Computed values

amorphous InGaZnO4 (a-InGaZnO4), Zn atom (neighbours O at 1.91, 2.06, 2.06 and 2.22 Å; H at 1.61 Å; nearest metal In at 2.94 Å; 1.61 Å from the defect) at interstitial H (charge 0; as H on metal; nearest metals Zn at 1.6 Å, In at 2.0 Å, Zn at 2.5 Å, Zn at 2.7 Å and Ga at 3.0 Å) | DFT (r2SCAN) (remark: a learned potential made the glass; the structure isn't a minimum in HSE06; this form is never the stable one in HSE06) | s-orbital spin population in the atom's PAW sphere -0.001 electrons | atomic p spin population (PAW sphere) -0.004 electrons | l = 2 spin population in the atom's PAW augmentation sphere 0.089 electrons